First-principles data

compound & symmetry & system & functional & remark & ¹⁷O Fermi contact term [MHz] & ¹⁷O anisotropic HFCC A$_{aniso}$ (A∥ = A$_{iso}$ + 2A_aniso) [MHz] & nuclear quadrupole coupling constant of ¹⁷O [MHz] & net spin within the atom's Voronoi cell [electrons] \\
\hline
monoclinic HfO2 & P21/c & interstitial Ni, charge -1, spin 1/2, about C1 symmetry, nucleus: O with 1 Ni at 1.99 Å and 3 Hf at 2.12 to 2.16 Å, 1.99 Å from the atom with the most spin & PBEsol on HSE06 geometries & this charge is never the stable one & -0.07 & -0.69 & -2.02 & 0.004 \\
alpha-quartz SiO$_{2}$ & - & pair made of a Sn dopant on a Si site and a N dopant on an O site, charge 0, spin 1/2, about C1 symmetry, nucleus: O with 2 Si at 1.61 Å, 3.01 Å from the atom with the most spin & DD-PBE0 on HSE06 geometries & - & -2.04 & -0.90 & -5.68 & 0.004 \\